DFT results

gaseous Pd(NH2)(acac)⁺, cation of: (acetylacetonato)(amido)palladium
functional: ωB97M-V//ωB97X-D3(BJ)
lowest-energy spin multiplicity: 2

gaseous Co(EtCp)F, name: (ethylcyclopentadienyl)fluorocobalt
functional: ωB97M-V//ωB97X-D3(BJ)
lowest-energy spin multiplicity: 4

gaseous Pd(OH)(hfac)⁺, cation of: (hexafluoroacetylacetonato)(hydroxo)palladium
functional: ωB97M-V//ωB97X-D3(BJ)
lowest-energy spin multiplicity: 2